{"compound": "Na₃Y₂PuTe₆", "space_group": "C2/m, #12", "method": "HSE06 hybrid DFT", "theoretical band gap [eV]": 1.8}
{"compound": "CaScSn", "space_group": "P4/nmm", "method": "r2SCAN meta-GGA", "net moment [μB/atom]": 0.3}
{"compound": "AgP3S6", "space_group": "P2/c", "method": "r2SCAN+rVV10", "mean electron mass [m_e]": 1.30}
{"compound": "SrTa₂N₄", "space_group": "Cmcm, #63", "method": "r2SCAN shifted to the HSE06 gap", "refractive index at long wavelengths": 3.07, "electronic permittivity": 9.43, "refractive index at 589 nm": 3.47, "birefringence at long wavelengths": 0.458, "birefringence at 589 nm": 0.962, "onset of direct absorption at 1 per μm [eV]": 1.47}
{"compound": "Rb₂SiSe₄", "space_group": "C2/m, #12", "method": "r2SCAN+rVV10", "field gradient Vzz (Si) [×10²¹ V/m²]": -3.21, "field gradient's asymmetry (Si)": 0.25}
{"compound": "CaCd₃O₄", "space_group": "Pm-3m, #221", "method": "r2SCAN meta-GGA", "mean electron mass [m_e]": 0.18}
{"compound": "Hf4CoP", "space_group": "P4/mcc", "method": "r2SCAN meta-GGA", "resistivity times mean free path along worst axis [×10⁻¹⁶ Ω m²]": 24.2}
{"compound": "MgRhSb", "space_group": "F-43m, #216", "method": "r2SCAN meta-GGA", "mean Bader basin volume (Mg) [Å³]": 6.1, "mean Bader basin volume (Rh) [Å³]": 25.6, "mean Bader basin volume (Sb) [Å³]": 28.0}
{"compound": "Y3In3HfTe8", "space_group": "R-3m", "method": "r2SCAN+rVV10", "mean Bader charge (Y) [e]": 1.82, "mean Bader charge (In) [e]": 0.59, "mean Bader charge (Hf) [e]": 1.86, "mean Bader charge (Te) [e]": -1.14}
{"compound": "TlCaVS₄", "space_group": "P2₁/m, #11", "method": "r2SCAN+rVV10", "hole mass (along b) [m_e]": 0.46, "hole mass (at 4° from a) [m_e]": 2.7, "hole mass (at 4° from the normal to the ab plane) [m_e]": 7.1}
{"compound": "Sr2Co(CO3)F5", "space_group": "P21/c", "method": "HSE06 hybrid DFT", "theoretical least direct gap [eV]": 4.64, "theoretical band gap with spin-orbit coupling [eV]": 4.61}
{"compound": "Ca2PdGe2", "space_group": "C2/m", "method": "r2SCAN meta-GGA", "unscreened plasma energy of free electrons [eV]": 3.36, "least unscreened plasma energy over polarisations [eV]": 2.08, "lowest plasmon [eV]": 13.82, "sunlight absorbed by an opaque piece [%]": 52, "daylight through a 10 nm film [%]": 31, "width of hyperbolic range [eV]": 0.00}
{"compound": "La₃Co", "space_group": "Pnma, #62", "method": "r2SCAN meta-GGA", "mean Bader charge (La) [e]": 0.55, "mean Bader charge (Co) [e]": -1.65}
{"compound": "NbVFe₂", "space_group": "P4/mmm, #123", "method": "r2SCAN meta-GGA", "wavelength (dip in reflectance) [nm]": 490, "reflectance (dip in reflectance) [%]": 51}
{"compound": "Nb₃Mn₃Ge₂Si", "space_group": "P-62m, #189", "method": "r2SCAN meta-GGA", "net moment [μB/atom]": 0.0}
{"compound": "C₈H₁₀Cl₂N₆Zn", "space_group": "C2/c, #15", "method": "r2SCAN+rVV10", "density [g/cm³]": 1.87}